DFT results

Q: What does RPBE//rev-vdW-DF2 give for AlCl₃ adsorbed on Al/Ni-terminated NiAl(110) precovered with 1.2 iPr-amd per nm² (1.64 nm² cell, iPr-amd: N,N'-diisopropylacetamidinate) (remark: the same calculation in rev-vdW-DF2 missed its lab check on clean surfaces)?
A: The adsorption energy E_ads (negative = bound) is 0.33 eV.

Task: estimate the rev-vdW-DF2 result for TiI4 adsorbed on Si-terminated C54-TiSi2(111) precovered with 5.9 I per nm² (1.36 nm² cell) (remark: this method missed its lab check on clean surfaces; the layer has a lower arrangement that the search missed).
Answer: adsorption energy E_ads (negative = bound) -0.62 eV

Q: What does RPBE-D3//r2SCAN+rVV10 give for octafluorocyclobutane adsorbed on Ge(100)-(2×1), with one OH and one H on each dimer, and every OH on the same side of the row (molecularly adsorbed at 0.78 per nm²) (remark: not checked against measurements)?
A: The adsorption energy (negative if bound) is -0.23 eV.

Task: estimate the optB88-vdW//rev-vdW-DF2 result for adsorbed CH₃NCH₂ on Al/Ru-terminated RuAl(110) (remark: the same calculation in rev-vdW-DF2 missed its lab check).
Answer: adsorption energy E_ads (negative = bound) -1.80 eV and formation energy taking CH₄(g), NH₃(g) and H₂(g) as reference states 1.25 eV

Task: estimate the r2SCAN+rVV10//rev-vdW-DF2 result for Rh(acac)(cod) adsorbed on Rh(211) precovered with 5.6 Al per nm² (1.78 nm² cell, acac: acetylacetonate, cod: 1,5-cyclooctadiene) (remark: the same calculation in rev-vdW-DF2 missed its lab check on clean surfaces; it may split as it lands; the slab's lower magnetic state isn't used).
Answer: adsorption energy E_ads (negative = bound) -3.76 eV

Q: What does r2SCAN+rVV10 give for NF₃ on clean hexagonal La₂O₃(0001) (molecularly adsorbed at 0.83 per nm²) (remark: not checked against measurements; at best metastable, as a reacted form is lower in r2SCAN+rVV10)?
A: The adsorption energy (negative if bound) is -0.33 eV.

Q: What does RPBE//rev-vdW-DF2 give for (CH3)3CNH2 adsorbed on Ru(0001) precovered with 2.0 CH2CHCHCH2 per nm² (1.02 nm² cell) (remark: the same calculation in rev-vdW-DF2 missed its lab check on clean surfaces)?
A: The adsorption energy E_ads (negative = bound) is 0.18 eV and the change in adsorption energy relative to the clean surface (positive = weaker binding) is 0.48 eV.

Q: What does r2SCAN+rVV10 give for CF4 adsorbed on hydroxylated wurtzite ZnO(0001), with 5.6 bridging OH per nm² (coverage 0.92 per nm², intact) (remark: not checked against measurements; the slab has an unscreened polarization field)?
A: The adsorption energy (negative if bound) is -0.32 eV.

Task: estimate the rev-vdW-DF2 result for C₂H₄ on the Ti-ended clean TiN(111) slab (molecularly adsorbed at 1.08 per nm²) (remark: the same calculation in r2SCAN+rVV10 missed its lab check; may include a change of the slab's magnetic state; at best metastable, as a reacted form is lower in r2SCAN+rVV10).
Answer: adsorption energy (negative if bound) -2.65 eV

Task: estimate the HSE06-D3//r2SCAN+rVV10 result for W(CO)6 adsorbed on hydroxylated monoclinic HfO2(001), with 7.6 bridging OH per nm² (coverage 0.95 per nm², intact) (remark: not checked against measurements).
Answer: adsorption energy (negative if bound) -0.87 eV

Q: What does ωB97M-V//r2SCAN+rVV10 give for CF₂ adsorbed on α-cristobalite SiO₂(101) with 4.9 OCH₃ per nm² (molecularly adsorbed at 0.61 per nm²) (remark: not checked against measurements; distant slab atoms move, so it may depend on the cell's size; at best metastable, as a reacted form is lower in r2SCAN+rVV10)?
A: The adsorption energy (negative if bound) is -0.22 eV.

Task: estimate the r2SCAN+rVV10//rev-vdW-DF2 result for Cl adatom on Si-terminated Mo₃Si(110) at an Cl precoverage of 4.4 nm⁻² (in-plane cell area 1.35 nm²) (remark: the same calculation in rev-vdW-DF2 missed its lab check on clean surfaces).
Answer: adsorption energy E_ads (negative = bound) -3.44 eV and change in adsorption energy relative to the clean surface (positive = weaker binding) -0.09 eV

Q: What does r2SCAN+rVV10//rev-vdW-DF2 give for AlH3(N(CH3)3) adsorbed on Al/Rh-terminated RhAl(110) precovered with 15.8 Rh per nm² (in-plane cell area 1.01 nm²) (remark: the same calculation in rev-vdW-DF2 missed its lab check on clean surfaces; an adsorbed state may be short-lived; it may split as it lands)?
A: The adsorption energy E_ads (negative = bound) is -4.27 eV.

Task: estimate the rev-vdW-DF2 result for Ni(CH₂CHCH₂)₂ adsorbed on the mixed nickel/silicon-terminated (111) face of NiSi already covered with 5.2 iodine atoms per square nanometer (in-plane cell area 1.16 nm²) (remark: this method missed its lab check on clean surfaces; the layer rearranges into a higher form than its reference, and a lower one may exist).
Answer: adsorption energy E_ads (negative = bound) -0.99 eV and change in adsorption energy relative to the clean surface (positive = weaker binding) 2.21 eV

Task: estimate the RPBE//rev-vdW-DF2 result for atomic I adsorbed on Ir(111) precovered with 2.5 Me-amd per nm² (1.61 nm² cell, Me-amd: N,N'-dimethylacetamidinate) (remark: the same calculation in rev-vdW-DF2 missed its lab check on clean surfaces).
Answer: adsorption energy E_ads (negative = bound) -2.15 eV

Q: What does ωB97M-V//r2SCAN+rVV10 give for BF₃ over fluorinated rutile SnO₂(110) bearing F at 4.7 nm⁻² in terminal and 4.7 nm⁻² in bridging sites (molecularly adsorbed at 0.78 per nm²) (remark: not checked against measurements; depends on the slab's thickness)?
A: The adsorption energy (negative if bound) is -0.41 eV.

Q: What does RPBE give for NH₂ on the bare copper (110) surface (molecularly adsorbed at 0.93 per nm²) (remark: the same calculation in r2SCAN+rVV10 missed its lab check)?
A: The adsorption energy (negative if bound) is -2.55 eV.

Q: What does RPBE//rev-vdW-DF2 give for Al(N(CH3)2)3 adsorbed on Al-terminated θ-CuAl2(001) precovered with 15.9 Al per nm² (in-plane cell area 1.83 nm²) (remark: the same calculation in rev-vdW-DF2 missed its lab check on clean surfaces; an adsorbed state may be short-lived)?
A: The adsorption energy E_ads (negative = bound) is -1.02 eV and the change in adsorption energy relative to the clean surface (positive = weaker binding) is 0.05 eV.

Task: estimate the RPBE-D3//r2SCAN+rVV10 result for Ti(OiPr)4 adsorbed on Si0.5Ge0.5(100)-(2×1), with one Cl on each dimer atom (molecularly adsorbed at 0.41 per nm²) (remark: not checked against measurements; one random arrangement of the alloy; at best metastable, as a reacted form is lower in r2SCAN+rVV10).
Answer: adsorption energy (negative if bound) -0.66 eV

Task: estimate the rev-vdW-DF2//r2SCAN+rVV10 result for Ru(EtCp)2 adsorbed on fluorinated bixbyite Y2O3(111), with 3.1 bridging F per nm² (molecularly adsorbed at 0.52 per nm²) (remark: not checked against measurements).
Answer: adsorption energy (negative if bound) -1.10 eV

Task: estimate the optB88-vdW//rev-vdW-DF2 result for Mo(C6H6)2 adsorbed on Mo(321) precovered with 10.8 H per nm² (1.67 nm² cell) (remark: the same calculation in rev-vdW-DF2 missed its lab check on clean surfaces; an adsorbate's ring lies on the surface, and has nearly left its metal).
Answer: adsorption energy E_ads (negative = bound) -2.86 eV and change in adsorption energy relative to the clean surface (positive = weaker binding) 2.18 eV

Q: What does rev-vdW-DF2//r2SCAN+rVV10 give for SiH₂Cl₂ adsorbed on GaN(101̄0) with one OH on each top Ga and one H on each top N (molecularly adsorbed at 1.01 per nm²) (remark: not checked against measurements; at best metastable, as a reacted form is lower in r2SCAN+rVV10)?
A: The adsorption energy (negative if bound) is -0.66 eV.

Task: estimate the rev-vdW-DF2//r2SCAN+rVV10 result for O₂ on zinc-blende ZnS(110) with one H₂S per top Zn, two thirds molecular and one third as SH + H (molecularly adsorbed at 0.82 per nm²) (remark: not checked against measurements; at best metastable, as a reacted form is lower in r2SCAN+rVV10).
Answer: adsorption energy (negative if bound) -0.12 eV

Q: What does HSE06-D3//r2SCAN+rVV10 give for EtOH adsorbate on bare NiO(100) (molecularly adsorbed at 0.73 per nm²) (remark: not checked against measurements; no Hubbard U)?
A: The adsorption energy (negative if bound) is -0.83 eV.

Q: What does r2SCAN+rVV10//rev-vdW-DF2 give for Si₃H₈ on Cl-precovered (7.2 Cl/nm²) Ru/Si-terminated CsCl-type RuSi(110) (in-plane cell area 0.97 nm²) (remark: the same calculation in rev-vdW-DF2 missed its lab check on clean surfaces; the surface itself rearranges; the layer rearranges into a higher form than its reference, and a lower one may exist; it may split as it lands)?
A: The adsorption energy E_ads (negative = bound) is -2.23 eV.

Task: estimate the optB88-vdW//rev-vdW-DF2 result for SiH₂Cl₂ adsorbed on Si-terminated PtSi(011) (axes b < a < c) carrying 15.8 preadsorbed Si per nm² (in-plane cell area 1.58 nm²) (remark: the same calculation in rev-vdW-DF2 missed its lab check on clean surfaces; the search may have missed a lower arrangement of the layer).
Answer: adsorption energy E_ads (negative = bound) -0.51 eV and change in adsorption energy relative to the clean surface (positive = weaker binding) -0.05 eV

Q: What does rev-vdW-DF2 give for Cl adsorbed at the Ni termination of δ-Ni₂Si(100) (b < a < c axis convention) in the presence of 9.6 pre-adsorbed O per nm² (in-plane cell area 1.05 nm²) (remark: this method missed its lab check on clean surfaces; the surface itself rearranges; the layer rearranges into a lower form than its reference; may include a further rebuilding of the surface)?
A: The adsorption energy E_ads (negative = bound) is -3.45 eV and the change in adsorption energy relative to the clean surface (positive = weaker binding) is 0.11 eV.

Task: estimate the RPBE-D3//r2SCAN+rVV10 result for O₃ on GaAs(100)-(2×2) terminated by As-S dimers (molecularly adsorbed at 0.78 per nm²) (remark: not checked against measurements; at best metastable, as a reacted form is lower in r2SCAN+rVV10).
Answer: adsorption energy (negative if bound) -1.02 eV

Task: estimate the rev-vdW-DF2//r2SCAN+rVV10 result for SiMe2(NMe2)2 adsorbed on bare MgO(100) (molecularly adsorbed at 0.71 per nm²) (remark: not checked against measurements).
Answer: adsorption energy (negative if bound) -0.72 eV

Task: estimate the rev-vdW-DF2 result for CH₃C(CH₂)CH₃ on Al-terminated D0₂₃-ZrAl₃(110) (remark: this method missed its lab check).
Answer: adsorption energy E_ads (negative = bound) -0.89 eV and formation energy relative to CH₄(g) and H₂(g) 2.41 eV

Task: estimate the r2SCAN+rVV10//rev-vdW-DF2 result for CH3 adsorbed on Al/Ir-terminated IrAl(110) precovered with 2.9 CH2CHCH2 per nm² (1.02 nm² cell) (remark: the same calculation in rev-vdW-DF2 missed its lab check on clean surfaces).
Answer: adsorption energy E_ads (negative = bound) -1.96 eV and change in adsorption energy relative to the clean surface (positive = weaker binding) -0.03 eV

Q: What does optB88-vdW//rev-vdW-DF2 give for Al(CH3)3 adsorbed on Al-terminated Al3Ta(110) precovered with 5.7 I per nm² (1.4 nm² cell) (remark: the same calculation in rev-vdW-DF2 missed its lab check on clean surfaces; the layer rearranges into a higher form than its reference, and a lower one may exist; it may split as it lands)?
A: The adsorption energy E_ads (negative = bound) is -0.78 eV.